Crystal  Symmetry  Case  Functional  Result
Cu2O grown at 630 °C (anion share 0) with N at a doping level of 10^17 cm⁻³  -  -  VASP (PBEsol with hybrid band edges)  log10 of the compensating charge per cm³ 17.5
AuGa intermetallic  #62  (110) surface  r²SCAN  surface energy 0.84 J/m²
InIrV2O8  C2/m  -  r²SCAN  volume 12.9 Å³ per atom
silver copper chloride (AgCu3Cl4)  #215  -  r²SCAN+rVV10  volume 20.5 Å³ per atom